DFT results

bixbyite Y2O3, germanium–fluorine complex (Ge_Y–F_O), q = -2, 6-fold coordinated Y site, host Y–O bond lengths 2.25–2.33 Å
functional: DFT-r2SCAN
remark: such values missed their lab check, which had only other elements
initial-state Y 3d binding-energy shift from the perfect crystal (one atom 2.4 Å from the defect's centre): -0.39 eV
initial-state Y 3d binding-energy shift from the perfect crystal (one atom 2.7 Å from the defect's centre, the lower in value of 2 sorts there): -0.41 eV
initial-state Y 3d binding-energy shift from the perfect crystal (one atom 2.7 Å from the defect's centre, the higher in value of 2 sorts there): -0.23 eV
initial-state Y 3d binding-energy shift from the perfect crystal (one atom 3.6 Å from the defect's centre): -0.58 eV
initial-state Y 3d binding-energy shift from the perfect crystal (one atom 3.9 Å from the defect's centre): -0.53 eV
initial-state Y 3d binding-energy shift from the perfect crystal (one atom 4.5 Å from the defect's centre, the lower in value of 2 sorts there): -0.77 eV